Task: estimate the DFT (r2SCAN) result for Ru self-diffusion along the coincidence interface of Ru(0001) with β-Si3N4(0001) (25:3 coincidence cell, rotation angle 30°, Si₃N₄ strained by 2.6% and 2.6%) (remark: this method missed its lab check; an idealized interface).
Answer: diffusion barrier of the Ru self-interstitial along [21̄1̄0] 2.25 eV and diffusion barrier of the Ru self-interstitial along [011̄0] 2.25 eV